AsGa2In3Sb4 (R3m, No. 160) was studied in SG4, where its formation energy per atom equals -0.05 eV atom⁻¹.
Within GGA-PBEsol, Be2BrCl5Rb2 (Cm, No. 8) is found to have a low-frequency dielectric constant of 5.7.
Within HSE, F6MgSi (Fm-3m, No. 225) is found to have a CBM effective mass of 0.57 m_e.
Within N12, NaB2NbO6 (R-3) is found to have a stiffness matrix element C33 of 67.54 GPa, a stiffness matrix element C44 of 13.21 GPa and a νH of 0.228.